Simulation summary

Calculations on a surface Ti atom (bonded to 5 O, and to O of the adsorbate; 1.6 Å below the adsorbate-free surface's top heavy atom) beside intact adsorbed MeCHO on hydroxylated anatase TiO2(001) surface (4.7 terminal OH/nm²) (coverage 0.78 per nm²) with r2SCAN ΔSCF on r2SCAN+rVV10 geometries (remark: the real surface's full reconstruction is left out; at best metastable, as a reacted form is lower; less sure for a transition metal in a compound) yield a Ti 2p3/2 chemical shift referenced to the substrate's own Ti 2p3/2 line of -0.05 eV, an initial-state Ti 2p3/2 chemical shift referenced to the substrate signal of -0.20 eV and a ΔBE_final(Ti 2p3/2) vs. substrate peak of 0.15 eV.